Calculated properties

crystal; symmetry; system; theory; result
B1 niobium monocarbide; -; -; LDA; "D(E) averaged from about 0.2 eV below to about 0.2 eV above EF 0.365 states/eV per atom; ⟨vF⟩ 8.082 10⁵ m/s"
AuPbO2; P63/mmc; +1.6% uniaxial strain along [0001]; GGA-PBE; "D(E) averaged from about 0.2 eV below to about 0.2 eV above EF 0.376 states/eV per atom; strain-induced change in total energy 1.802 meV atom⁻¹; σ (uniaxial, tension positive) 1.897 GPa"